{"formula": "AuGa2 on BP(110)", "xc": "r²SCAN", "interface energy [J/m²]": 1.44}
{"formula": "Na contact on ZnS(110)", "xc": "r²SCAN", "interface energy [J/m²]": -1.71}
{"formula": "ErSi contact on GaP(110)", "xc": "r²SCAN", "interface energy [J/m²]": -0.892}
{"formula": "Gd contact on ZnSe(001)", "xc": "r²SCAN", "interface energy [J/m²]": -3.16}
{"formula": "WSi2 contact on BP(110)", "xc": "r²SCAN", "interface energy [J/m²]": 2.35}
{"formula": "Pt on AlGaAs2(110)", "xc": "r²SCAN", "interface energy [J/m²]": -1.41}
{"formula": "Nb contact on Ga2AsSb(001)", "xc": "r²SCAN", "interface energy [J/m²]": 0.314}
{"formula": "NbSi2 contact on AlGaAs2(110)", "xc": "r²SCAN", "interface energy [J/m²]": 1.39}
{"formula": "TaB2 contact on In2AsP(110)", "xc": "r²SCAN", "interface energy [J/m²]": 1.11}
{"formula": "Mo2C contact on ZnS(110)", "xc": "r²SCAN", "interface energy [J/m²]": 1.15}
{"formula": "Hf3Si2 contact on ZnTe(110)", "xc": "r²SCAN", "interface energy [J/m²]": 1.05}
{"formula": "Gd contact on Cd2SeTe(001)", "xc": "r²SCAN", "interface energy [J/m²]": -3.03}